Formula	Symmetry	Case	Method	Remark	Result
La2O	P4/mmm	-	r2SCAN	-	atomic volume 23 Å³ per atom
tetragonal Au₂PdIn intermetallic	I4̄m2	-	PBEsol	without LO-TO splitting	maximum zone-center phonon frequency (no LO-TO splitting) 158 1/cm
monoclinic Ge₇Si	Cm	applied [100]–[010] shear of +6.75%	r2SCAN	-	average distance from each atom to its closest neighbor 2.420 Å; min. Ge–1NN distance 2.404 Å; longest center-to-vertex distance in the Ge coordination polyhedron 2.473 Å
monoclinic Cs₃RbHFBr₂	Pm	-	PBEsol	-	average ε∞ 2.762; zero-frequency electronic refractive index (directional average) 1.662